Computed values

Formula; Space group; System; Method; Remark; Elastic-constant Debye temperature TD [K]; measured
Cd₂Pb₄Se₅Te; P3̄m1; -; DFT-r2SCAN; -; 196.9; -
ytterbium oxysulfide; P3̄m1; at 3 GPa; DFT-r2SCAN; -; 405.5; -
PdTa₃; Cmcm; -; DFT-PBEsol; -; 270.6; -
FeMn₂Pb₃; Cmmm; -; DFT-r2SCAN; doubtful; 207.4; -
CaCu₂In; R3̄m; -; DFT (LDA); -; 263.3; -
KS₂Y; R3̄m; on the lattice of KLaS2; DFT-PBEsol; -; 302.1; -
scandium monosulfide; P6₃/mmc; -; r2SCAN+rVV10; -; 560.6; -
Mg2AuAlTe4; I-42m; -; DFT-r2SCAN; -; 188.0; -
Rb2AgCuTe2; P-6m2; -; DFT-PBEsol; -; 188.1; -
UIn3; Pm-3m; -; rVV10; not the ground state; 225.3; Debye temperature = 174 K (AuCu3 type, powder, 0 K, calorimetric, approximate, not corrected for antiferromagnetic contribution, low-temperature specific heat)
AlGaInS₆Sc; R3; -; DFT-r2SCAN; -; 358.7; -
Ac₂AlCrO₆; P4/mmm; -; DFT-r2SCAN; not the ground state; 552.8; -
Ca₂CrN₃; P1̄; -; DFT-r2SCAN; -; 545.0; -
Ba3SiAlSn2; Imm2; -; DFT-PBEsol; -; 209.3; -
Cd₂S₃Zn; Cc; -; DFT-PBEsol; -; 255.0; -
Au₄GaNi; Cmmm; -; DFT-r2SCAN; -; 167.5; -
Nb₅Pt; C2/m; -; DFT-PBEsol; -; 323.8; -
Cs2AlGaS4; C2; -; DFT-PBEsol; -; 134.2; -
Cu₂V; Immm; -; PET-OMat-S (machine-learned potential); -; 380.3; -
CdMgSe₃Zn; Imm2; -; DFT-r2SCAN; -; 231.4; -
Mn5Au; Cmmm; -; MACE-MPA-0 (machine-learned potential); -; 333.8; -
AsHRb₂Sn; P2₁/m; -; DFT-r2SCAN; -; 156.4; -
TlYbSe2; P63/mmc; -; DFT-PBEsol; -; 195.3; -
N₂PU₂; P3̄m1; -; DFT-PBEsol; -; 383.0; -